We ran r²SCAN+rVV10 on Al2 Au1 Cu1 Te4 (space group Pmn21, orthorhombic) and found that its mean Bader effective charge Q_B of Cu is 0.22 e, its mean Bader effective charge Q_B of Au is -0.25 e, its mean Bader effective charge Q_B of Al is 1.97 e and its mean Bader effective charge Q_B of Te is -0.98 e.
When Sb3 Se1 Y4 (space group Cmmm, orthorhombic) is calculated with r²SCAN+rVV10, the interband ε_2 at 0.5 eV is 1.7, the interband ε_2 at 0.75 eV is 0.63, the interband ε_2 at 1 eV is 1.5, the interband ε_2 at 1.25 eV is 4.1, the interband ε_2 at 1.5 eV is 5.8 and the interband ε_2 at 2 eV is 8.3.
We ran DFT (r2SCAN) on As2 Br1 Gd5 O10 (space group C2/m, monoclinic) and found that its valence-band hole effective mass at an angle of 17° to a is 4.5 m₀, its valence-band hole effective mass at an angle of 17° to the reciprocal axis c* is 8.1 m₀ and its hole effective mass along the b axis is 13 m₀.
We ran DFT (r2SCAN) on Ga1 P3 Si1 (space group Pnma, orthorhombic) and found that its interband transition threshold is 1.22 eV, its α_s (opaque sample) is 57 %, its visible light transmittance of a 10 nm film is 26 %, its spectral width of the hyperbolic regime is 0.00 eV and its ⟨ε_2^inter⟩ (800–2500 nm) is 1.0.
When Ir2 K3 O6 (space group R-3, rhombohedral) is calculated with hybrid DFT (HSE06), the magnitude of the largest Ir magnetic moment within atomic spheres is 0.68 μ_B and the magnitude of the largest O magnetic moment within atomic spheres is 0.21 μ_B.
When Ge1 Lu2 O5 (space group Pnma, orthorhombic) is calculated with hybrid DFT (HSE06), the calculated minimum direct band gap is 5.55 eV and the calculated SOC-corrected band gap is 5.20 eV.
We ran DFT (r2SCAN) on Pd1 Zr3 (space group Pm-3n, cubic) and found that its Zr 4d partial density of states at the Fermi level per eV per Zr atom is 1.39 and its Pd 4d partial density of states at the Fermi level per eV per Pd atom is 0.22.
We ran DFT (r2SCAN) on Tm1 Zn12 (space group I4/mmm, tetragonal) and found that its interband ε_2 at 0.5 eV is 60, its interband ε_2 at 0.75 eV is 55, its interband ε_2 at 1 eV is 49, its interband ε_2 at 1.25 eV is 33, its interband ε_2 at 1.5 eV is 31 and its interband ε_2 at 2 eV is 35.
We ran DFT (r2SCAN) on Au3 La2 Si1 (space group Fmmm, orthorhombic) and found that its interband ε_2 at 3 eV is 6.4 and its interband ε_2 at 5 eV is 8.6.
We ran DFT (r2SCAN) on SrLaRu2O6 (space group Pmn21) and found that its calculated band gap in the semiconducting spin channel is 1.15 eV.
When Gd1 O2 Se1 Tb1 (space group P3m1, trigonal) is calculated with DFT (r2SCAN), the electron effective mass in the ab plane is 0.86 m₀ and the m_e* along c is 0.94 m₀.
We ran DFT (r2SCAN) on Al2 Ga1 Y3 (space group P-3m1, trigonal) and found that its CIE L* is 83, its CIE 1976 a* coordinate is 0.00, its CIELAB b* (+ yellow, − blue) is 0.00 and its C*_ab is 0.00.
We ran DFT (r2SCAN) on Nb1 Pd8 (space group I4/mmm, tetragonal) and found that its interband ε_2 at 0.5 eV is 74, its interband ε_2 at 0.75 eV is 46, its interband ε_2 at 1 eV is 39, its interband ε_2 at 1.25 eV is 41, its interband ε_2 at 1.5 eV is 39 and its interband ε_2 at 2 eV is 31.
We ran DFT (r2SCAN) on Ir2 Si2 Y3 (space group Cmcm, orthorhombic) and found that its DOS(E_F) is 0.46 per eV per atom.
When Bi1 P1 Te2 Y4 (space group P2/m, monoclinic) is calculated with r²SCAN+rVV10, the bulk modulus B is 69 GPa.
When Rb2TiSe3 (space group P-1) is calculated with r²SCAN+rVV10, the volume per atom is 34.2 Å^3/atom.
When B1 Fe4 Zr1 (space group P6/mmm, hexagonal) is calculated with DFT (r2SCAN), the Fe–B nearest-neighbor distance is 2.08 Å, the d_NN(Fe–Fe) is 2.45 Å, the Zr–B nearest-neighbor distance is 2.84 Å and the Zr–Fe nearest-neighbor distance is 2.84 Å.
We ran r²SCAN+rVV10 on C5H3N2S2 (space group P21, monoclinic) and found that its electron m* at 6° relative to the a axis is 0.51 m₀ and its electron mass 6° off the ab-plane normal is 9.7 m₀.
When Br2 H2 O2 Pb1 Sr1 (space group Cm, monoclinic) is calculated with r²SCAN shifted to the HSE06 gap, the RI at 589 nm (close to the ab-plane normal) is 1.94, the n (E ∥ b, λ = 589 nm) is 1.99 and the refractive index at 589 nm for light polarized at 7° to a is 2.05.
When Ba3OS2 (space group P-3m1) is calculated with hybrid DFT (HSE06), the calculated minimum direct band gap is 3.18 eV and the calculated SOC-corrected band gap is 3.02 eV.
When Ag5 Sr4 Zn2 (space group P2/m, monoclinic) is calculated with DFT (r2SCAN), the d_NN(Zn–Zn) is 2.49 Å, the Ag–Zn nearest-neighbor distance is 2.63 Å, the d_NN(Ag–Ag) is 2.84 Å and the Sr–Ag nearest-neighbor distance is 3.24 Å.
When As1 Cu3 Te4 (space group Pmn21, orthorhombic) is calculated with r²SCAN+rVV10, the DOS at the Fermi level (SOC included) is 0.37 per eV per atom.
When Pt4GaSi3 (space group Pm) is calculated with DFT (r2SCAN), the abs. cross section per particle volume (small sphere in water, 400–700 nm) is 9.6 μm²/μm³ and the abs. cross section per particle volume (small sphere in water, 700–1350 nm) is 6.5 μm²/μm³.
When Na1 Rb3 Se2 (space group Ibam, orthorhombic) is calculated with r²SCAN+rVV10, the mean Bader effective charge Q_B of Rb is 0.76 e, the mean Bader effective charge Q_B of Na is 0.82 e and the mean Bader effective charge Q_B of Se is -1.55 e.